First-principles data

Zr10Ir9AuGe2Sb8 (space group Cm), (100) surface | r2SCAN+rVV10 (remark: may be polar) | surface energy γ 1.96 J m-2
titanium monoselenide(20$\bar{2}$1) surface (space group P$\bar{6}$m2, #187) | r2SCAN+D4 | surface energy γ 1.50 J m-2
Bi$_3$NbO$_7$(0 0 1) surface (space group C222$_1$, #20) | DFT (r2SCAN) | surface energy γ 0.52 J m-2
NaCu2Ga8 (space group I4/mmm), (101) surface | DFT (r2SCAN) | surface energy γ 0.82 J m-2
CoGa (space group R-3m), (10-11) surface | DFT (r2SCAN) | surface energy γ 1.79 J m-2
technetium tetrafluoride(1 0 2) surface (space group I4/mmm, #139) | r2SCAN+rVV10 (remark: may be polar) | surface energy γ 0.52 J m-2
TiSnF$_6$(1 0 0) surface (space group C2, #5) | DFT (PBEsol) | surface energy γ 0.15 J m-2
potassium orthovanadate(0 1 0) surface (space group Pnma, #62) | r2SCAN+U | surface energy γ 0.37 J m-2
B2 cobalt aluminide(1 1 0) surface (space group Pm$\bar{3}$m, #221) | DFT (r2SCAN) | surface energy γ 2.39 J m-2
SrHg$_4$Cd(0001) surface (space group P$\bar{6}$, #174) | DFT (r2SCAN) | surface energy γ 0.54 J m-2
AlTi$_4$N$_3$(10$\bar{1}$0) surface (space group P6$_3$/mmc, #194) | DFT (r2SCAN) | surface energy γ 1.92 J m-2
Sr$_4$Ga$_8$Ge$_{15}$(3 1 2) surface (space group I$\bar{4}$2m, #121) | r2SCAN+rVV10 (remark: may be polar) | surface energy γ 1.06 J m-2
Sn$_4$GeSbI(0 1 1) surface (space group Fdd2, #43) | DFT (r2SCAN) | surface energy γ 0.23 J m-2
K$_3$Zn$_7$TlSn$_6$Sb$_{10}$(01$\bar{1}$2) surface (space group R3c, #161) | DFT (r2SCAN) (remark: perhaps lowered by a distortion) | surface energy γ 0.41 J m-2
Na$_4$CaBi$_2$(10$\bar{1}$1) surface (space group R$\bar{3}$m, #166) | r2SCAN+rVV10 | surface energy γ 0.48 J m-2
ordered In$_{0.5}$Ga$_{0.5}$Se(0001) surface (space group P$\bar{6}$m2, #187) | r2SCAN+rVV10 | surface energy γ 0.13 J m-2
NO2F (space group Cmcm), (010) surface | r2SCAN+rVV10 | surface energy γ 0.10 J m-2
stannite copper zinc silicon sulfide(1 0 2) surface (space group I$\bar{4}$2m, #121) | DFT (r2SCAN) | surface energy γ 0.60 J m-2
Pb4La4Ti7O24 (space group P-3), (0001) surface | DFT (r2SCAN) | surface energy γ 0.87 J m-2
Ba$_2$Si$_3$O$_6$(TeO$_3$)$_2$(1 1 0) surface (space group P2$_1$3, #198) | DFT (r2SCAN) | surface energy γ 0.75 J m-2
Zn$_3$InPTe$_3$(11$\bar{2}$0) surface (space group R3m, #160) | DFT (r2SCAN) | surface energy γ 0.41 J m-2
NaTaTe$_2$(0001) surface (space group P6$_3$/mmc, #194) | DFT (r2SCAN) | surface energy γ 0.52 J m-2
Mg2WBe3C4 (space group P-3m1), (10-11) surface | DFT (r2SCAN) | surface energy γ 1.49 J m-2
Rb4La2BiSbF16 (space group P1), (100) surface | DFT (PBEsol) | surface energy γ 0.35 J m-2